DFT results

a-SiOₓ (x = 1.75, Si$_{40}$O$_{70}$ model), reaction Si-O + HF → Si-F + H-O of one molecule with one Si-O bond, pre-reaction complex at a representative 1.62 Å Si–O bond, attacked Si coordinated by 4 O, leaving O by 2 Si at 125° to that bond by r2SCAN+rVV10 (remark: the glass is a bond-switching model) -> Si–O distance for the scissile bond (attacked to departing atom) 1.62 Å, Si–F distance (attacked atom to the molecule's F) 3.60 Å, d(F_molecule–H_transferred) 0.95 Å, distance d(O–H) between the leaving and transferred atoms 3.50 Å
amorphous SiO2, reaction Si-O + HBr → Si-Br + H-O of one molecule with one Si-O bond, at one 1.61 Å bond picked as typical, with the attacked Si bonded to 4 O, and the leaving O to 2 Si at an angle of 158° to the bond, at the transition state by r2SCAN+rVV10 (remark: a learned potential made the glass) -> Si–O distance for the scissile bond (attacked to departing atom) 1.97 Å, Si–Br distance (attacked atom to the molecule's Br) 2.40 Å, d(Br_molecule–H_transferred) 2.19 Å, distance d(O–H) between the leaving and transferred atoms 0.99 Å
SiO$_2$ (amorphous, Si:OH = 6:1, model formula Si$_{36}$O$_{75}$H$_6$), reaction Si-OH + HCl → Si-Cl + H2O of one molecule with one Si-OH bond, at one 1.62 Å bond picked as typical, with the attacked Si bonded to 4 O, and the leaving O to 1 H and 1 Si at an angle of 122° to the bond, with the molecule beside it, before it reacts by r2SCAN+rVV10 (remark: the glass is a bond-switching model) -> Si–O distance for the scissile bond (attacked to departing atom) 1.62 Å, Si–Cl distance (attacked atom to the molecule's Cl) 3.82 Å, d(Cl_molecule–H_transferred) 1.29 Å, distance d(O–H) between the leaving and transferred atoms 4.79 Å
Si$_2$N$_2$O with an amorphous structure, reaction Si-O + HCl → Si-Cl + H-O of one molecule with one Si-O bond, one representative Si–O–Si bridge (angle 126°, bond to be broken 1.64 Å), attacked Si linked to 1 O and 3 N, leaving O to 2 Si, molecule alongside but not yet reacted by r2SCAN+rVV10 (remark: a learned potential made the glass) -> Si–O distance for the scissile bond (attacked to departing atom) 1.66 Å, Si–Cl distance (attacked atom to the molecule's Cl) 4.04 Å, d(Cl_molecule–H_transferred) 1.32 Å, distance d(O–H) between the leaving and transferred atoms 1.65 Å
amorphous MgSiO3, reaction Si-O + NH3 → Si-NH2 + H-O of one molecule with one Si-O bond, at one 1.62 Å bond picked as typical, with the attacked Si bonded to 4 O, and the leaving O to 1 Si and 3 Mg at angles of 80°, 128° and 139° to the bond, in the product by r2SCAN+rVV10 (remark: a learned potential made the glass; other bonds change too) -> Si–O distance for the scissile bond (attacked to departing atom) 3.19 Å, Si–N distance (attacked atom to the molecule's N) 1.73 Å, d(N_molecule–H_transferred) 2.39 Å, distance d(O–H) between the leaving and transferred atoms 0.97 Å
amorphous Na2Si2O5, reaction Si-O + H2O → Si-OH + H-O of one molecule with one Si-O bond, at one 1.57 Å bond picked for a low transition state, with the attacked Si bonded to 4 O, and the leaving O to 1 Si and 3 Na at angles of 92°, 100° and 147° to the bond, with the molecule beside it, before it reacts by r2SCAN+rVV10 (remark: a learned potential made the glass; other bonds change too) -> Si–O distance for the scissile bond (attacked to departing atom) 1.57 Å, Si–O distance (attacked atom to the molecule's O) 2.67 Å, d(O_molecule–H_transferred) 0.98 Å, distance d(O–H) between the leaving and transferred atoms 2.40 Å
Si$_{32}$C$_{16}$O$_{48}$H$_{32}$ supercell representing OSG (SiCOH) with one CH$_2$ bridge per three oxygen bridges, reaction Si-O + H2O → Si-OH + H-O of one molecule with one Si-O bond, at one 1.62 Å bond picked for a low product, with the attacked Si bonded to 4 O, and the leaving O to 2 Si at an angle of 162° to the bond, in the product by r2SCAN+rVV10 (remark: the glass is a bond-switching model) -> Si–O distance for the scissile bond (attacked to departing atom) 3.31 Å, Si–O distance (attacked atom to the molecule's O) 1.61 Å, d(O_molecule–H_transferred) 3.18 Å, distance d(O–H) between the leaving and transferred atoms 0.97 Å
BSG oxide with a 4:15 B-to-Si atomic ratio (simulation cell Si$_{30}$B$_8$O$_{72}$), reaction Si-O + H2O → Si-OH + H-O of one molecule with one Si-O bond, at one typical 1.63 Å bond of the attacked SiO4 unit, leaving O shared by 2 Si with a bond angle of 124°, product-state values by r2SCAN+rVV10 (remark: the glass is a bond-switching model) -> Si–O distance for the scissile bond (attacked to departing atom) 3.61 Å, Si–O distance (attacked atom to the molecule's O) 1.61 Å, d(O_molecule–H_transferred) 3.42 Å, distance d(O–H) between the leaving and transferred atoms 0.96 Å
porous organosilicate glass (SiCOH) with two methyl groups to three Si (modelled as Si27C18O45H54), reaction Si-O + HF → Si-F + H-O of one molecule with one Si-O bond, at one 1.62 Å bond picked as typical, with the attacked Si bonded to 3 O and 1 C, and the leaving O to 2 Si at an angle of 139° to the bond, at the transition state by r2SCAN+rVV10 (remark: the glass is a bond-switching model; the highest of 2 saddles) -> Si–O distance for the scissile bond (attacked to departing atom) 1.81 Å, Si–F distance (attacked atom to the molecule's F) 1.92 Å, d(F_molecule–H_transferred) 1.41 Å, distance d(O–H) between the leaving and transferred atoms 1.04 Å
F-doped silicon oxide (SiOF) with 7 at.% F (amorphous Si$_{36}$F$_8$O$_{68}$ model), reaction Si-O + HCl → Si-Cl + H-O of one molecule with one Si-O bond, at one 1.59 Å bond picked as typical, with the attacked Si bonded to 1 F and 3 O, and the leaving O to 2 Si at an angle of 153° to the bond, in the product by r2SCAN+rVV10 (remark: the glass is a bond-switching model; the attacked bond doesn't fully break) -> Si–O distance for the scissile bond (attacked to departing atom) 1.81 Å, Si–Cl distance (attacked atom to the molecule's Cl) 2.09 Å, d(Cl_molecule–H_transferred) 3.95 Å, distance d(O–H) between the leaving and transferred atoms 0.98 Å
borophosphosilicate glass (Si$_{28}$B$_6$P$_4$O$_{75}$, B:P:Si = 3:2:14), reaction Si-O + HF → Si-F + H-O of one molecule with one Si-O bond, TS, one representative site with initial d(Si–O) = 1.61 Å and ∠Si–O–Si = 137°, attacked Si neighbors 4 O, leaving O neighbors 2 Si by r2SCAN+rVV10 (remark: the glass is a bond-switching model; the highest of 2 saddles) -> Si–O distance for the scissile bond (attacked to departing atom) 2.00 Å, Si–F distance (attacked atom to the molecule's F) 1.66 Å, d(F_molecule–H_transferred) 2.01 Å, distance d(O–H) between the leaving and transferred atoms 0.97 Å
carbon-doped oxide (SiCOH) with one CH3 per Si (amorphous Si$_{22}$C$_{22}$O$_{33}$H$_{66}$ model), reaction Si-O + HBr → Si-Br + H-O of one molecule with one Si-O bond, after reaction at a typical Si–O bond with length 1.63 Å and Si–O–Si angle 130°, attacked Si initially having 3 O and 1 C neighbors, leaving O having 2 Si by r2SCAN+rVV10 (remark: the glass is a bond-switching model) -> Si–O distance for the scissile bond (attacked to departing atom) 3.16 Å, Si–Br distance (attacked atom to the molecule's Br) 2.25 Å, d(Br_molecule–H_transferred) 2.54 Å, distance d(O–H) between the leaving and transferred atoms 0.97 Å